Computed values

[MACE-MPA-0 (machine-learned potential)] Fe5Mn3 (I4/mmm, No. 139): heat of formation = 0.06 eV/atom